L10 NiPt (P4/mmm), dilute Pd solute by r2SCAN meta-GGA (remark: it replaces Pt) => heat of solution ΔH_sol at the solubility limit 0.07 eV, ΔV 0.0 Å³ per solute atom, μ_solute 0.3 Bohr magnetons
Mg₃La₂Ca (No. 123), isolated Mn impurity by r2SCAN meta-GGA (remark: it replaces Mg) => heat of solution ΔH_sol at the solubility limit 0.31 eV, ΔV -8.5 Å³ per solute atom, μ_solute 4.5 Bohr magnetons
zirconium silicon selenide (No. 129), isolated In impurity by r2SCAN meta-GGA (remark: it replaces Si) => heat of solution ΔH_sol at the solubility limit 0.89 eV, ΔV 8.7 Å³ per solute atom
In₂Sc₆O (No. 225), isolated Cu impurity by r2SCAN meta-GGA (remark: it replaces In) => heat of solution ΔH_sol at the solubility limit 0.90 eV, ΔV -8.2 Å³ per solute atom